DFT results

Calculations on a full inhibitor layer of octylphosphonic acid (bound by OctPO3H2 → PC8H18O3* + ½ H2) on clean TiN (100) facet (5.0 molecules per nm² in a 1.78 nm² surface cell) with r²SCAN+rVV10 (remark: its electronic state is in doubt; the layer may not be full) yield a diameter of the widest opening once the most weakly held molecule is removed of 0.0 Å, a fraction of the surface covered by the molecules' van der Waals spheres of 1, a diameter of the widest opening of 0.3 Å and a mean height of the molecules' top atoms above the surface of 13.1 Å.